First-principles data

HSE06 predicts that the Ca_Y–Ge_Y complex in cubic Y2O3 (space group Ia-3) (charge +1, spin 1/2, on the Y site with 6 O at a mean 2.28 Å and the Y site with 6 O at a mean 2.28 Å, about C1 symmetry, nucleus: Ge with 4 O at 1.79 to 1.82 Å, part of the defect, 2.93 Å from the atom with the most spin) (remark: the isotropic part lacks core polarization) has a smallest-magnitude principal value of the ⁷³Ge hyperfine tensor of 0.91 MHz, a ⁷³Ge hyperfine principal value A2 (ordered by magnitude) of 0.96 MHz and a ⁷³Ge A-tensor eigenvalue of largest magnitude of 1.07 MHz.

HSE06 predicts that a Cd_Ge center in Ge-I (at the measured lattice, charge -1, spin 1/2, about Cs symmetry, nucleus: Ge with 4 Ge at 2.43 to 2.46 Å, 6.28 Å from the atom with the most spin) (remark: probably depends on the cell's size; sensitive to the k-mesh; the isotropic part lacks core polarization) has a smallest-magnitude principal value of the ⁷³Ge hyperfine tensor of -0.78 MHz, a ⁷³Ge hyperfine principal value A2 (ordered by magnitude) of -0.82 MHz and a ⁷³Ge A-tensor eigenvalue of largest magnitude of -3.83 MHz.

HSE06 gives the Ge_Al–V_Al complex in wurtzite AlN (space group P63mc) (charge -1, spin 1/2, about Cs symmetry, nucleus: Ge with 4 N at 1.79 to 1.91 Å, part of the defect, 4.9 Å from the atom with the most spin) (remark: the isotropic part lacks core polarization) a smallest-magnitude principal value of the ⁷³Ge hyperfine tensor of 0.01 MHz, a ⁷³Ge hyperfine principal value A2 (ordered by magnitude) of 0.03 MHz and a ⁷³Ge A-tensor eigenvalue of largest magnitude of -0.15 MHz.

HSE06 predicts that a Ge_P center in cubic InP (space group F-43m) (charge 0, spin 1/2, about C1 symmetry, nucleus: Ge with 4 In at 2.57 to 2.70 Å, part of the defect and with the most spin) (remark: sensitive to the k-mesh; the isotropic part lacks core polarization) has a smallest-magnitude principal value of the ⁷³Ge hyperfine tensor of 24.8 MHz, a ⁷³Ge hyperfine principal value A2 (ordered by magnitude) of 25.2 MHz and a ⁷³Ge A-tensor eigenvalue of largest magnitude of -25.4 MHz.

HSE06 predicts that the N_O–Si_Ge complex in tetragonal GeO2 (charge 0, spin 1/2, about C2v symmetry, nucleus: Ge with 5 O at 1.88 to 1.92 Å and 1 N at 1.93 Å, 1.93 Å from the atom with the most spin, mean of 2 alike) (remark: the isotropic part lacks core polarization) has a smallest-magnitude principal value of the ⁷³Ge hyperfine tensor of 19.8 MHz, a ⁷³Ge hyperfine principal value A2 (ordered by magnitude) of 19.9 MHz and a ⁷³Ge A-tensor eigenvalue of largest magnitude of 21.4 MHz.